First-principles data

Compound, System, Theory, Remark, Result
gas-phase abstraction reaction of BCl3 with SiH3 to give BCl2 and SiH3Cl, -, CCSD(T)//ωB97X-D3(BJ), -, H(products) − H(reactants) at 298 K 40.0 kJ/mol
gas-phase reaction Zn(NEt2)2 + H2S → Zn(NEt2)(SH) + HNEt2, -, ωB97M(2)//PBE0-D3(BJ), not checked against measurements, "molar enthalpy of reaction, Δ_rH_m, at 298 K -69.4 kJ/mol"
gas-phase reaction TiCl4 + HF → TiFCl3 + HCl, -, ωB97M(2)//PBE0-D3(BJ), not checked against measurements, "molar enthalpy of reaction, Δ_rH_m, at 298 K -20.9 kJ/mol"
gas-phase reaction Ni(acac)2 + HF → NiF(acac) + Hacac, acac: acetylacetonato, PBE0-D3(BJ), not checked against measurements; a ground state's spin is unsure, "molar enthalpy of reaction, Δ_rH_m, at 298 K 69.2 kJ/mol; entropy change of the reaction at 298 K and 1 bar 92 J/(mol K)"